Calculated properties

Compound & Symmetry & Case & Functional & Result \\
\hline
cubic VW3 intermetallic & #225 & - & r2SCAN & surface energy of the lowest termination of the easiest face 3.34 J/m²; work function of the lowest termination of the easiest face 4.70 eV \\
orthorhombic HfTe5 (hafnium telluride) & #63 & (010) surface plane & r2SCAN+rVV10 & work function 4.5 eV \\